{"compound": "Al1 Ca2 In3 O8", "space_group": "Pm", "method": "HSE06", "remark": "doubtful", "hole effective mass (harmonic mean over directions) [m_e]": 2.029}
{"compound": "S1 Se2 Te1 Zn4", "space_group": "R3m", "method": "PBEsol+D3(BJ)", "hole effective mass (harmonic mean over directions) [m_e]": 0.249}
{"compound": "Ca1 Pb1 Te2", "space_group": "P4/mmm", "method": "WC", "remark": "doubtful", "hole effective mass (harmonic mean over directions) [m_e]": 0.133}
{"compound": "Ag2 Pd3 Pt1 S6", "space_group": "P-3m1", "method": "PBEsol", "remark": "doubtful", "hole effective mass (harmonic mean over directions) [m_e]": 0.680}
{"compound": "Mg3HgS2Se2", "space_group": "Pmm2", "method": "mBEEF", "remark": "doubtful", "hole effective mass (harmonic mean over directions) [m_e]": 0.796}
{"compound": "As1 La1 O3", "space_group": "R3m", "method": "r²SCAN", "remark": "doubtful", "hole effective mass (harmonic mean over directions) [m_e]": 4.345}
{"compound": "Cs1 Li1 Mn1 Te2", "space_group": "I-4m2", "method": "PBEsol", "remark": "not the ground state", "hole effective mass (harmonic mean over directions) [m_e]": 0.459, "isotropic shear modulus μ (Hill approximation) [GPa]": 13.30, "E_Hill [GPa]": 33.05, "elastic stiffness coefficient c11 [GPa]": 44.85, "elastic stiffness coefficient c12 [GPa]": 9.96, "elastic stiffness coefficient c13 [GPa]": 13.82}
{"compound": "Al1 Au2 Ga1 S4", "space_group": "I-4", "method": "EV93", "hole effective mass (harmonic mean over directions) [m_e]": 0.596}
{"compound": "Al1 As2 Ga3 P1 Sb1", "space_group": "P1", "method": "r²SCAN", "hole effective mass (harmonic mean over directions) [m_e]": 0.172, "Γ-point frequency of the computational cell's topmost phonon branch [1/cm]": 398.4, "ΔH_mix relative to Ga4PAs2Sb (I-4) and Al4PAs2Sb (I-4) [meV atom⁻¹]": 2.891}
{"compound": "Al2 Ga1 N4 Sc1", "space_group": "Cm", "method": "LDA", "hole effective mass (harmonic mean over directions) [m_e]": 2.224}
{"compound": "Ba2 Bi1 O6 Sc1", "space_group": "R-3", "method": "WC", "remark": "doubtful", "hole effective mass (harmonic mean over directions) [m_e]": 1.352}
{"compound": "As1 O4 Sb1", "space_group": "I41/a", "method": "SCAN+rVV10", "hole effective mass (harmonic mean over directions) [m_e]": 1.051}
{"compound": "O3 Sb1 Sc1", "space_group": "R3m", "method": "HLE17", "hole effective mass (harmonic mean over directions) [m_e]": 2.086}
{"compound": "Cd3MgS2Te2", "space_group": "R3m", "method": "rMS-RPBEl", "hole effective mass (harmonic mean over directions) [m_e]": 0.290}
{"compound": "Ge2 Hf1 O8 Zr1", "space_group": "I-4", "method": "PBEsol", "remark": "doubtful", "hole effective mass (harmonic mean over directions) [m_e]": 1.414}
{"compound": "InAl4NAs4", "space_group": "Imm2", "method": "MS-B86bl", "hole effective mass (harmonic mean over directions) [m_e]": 0.229}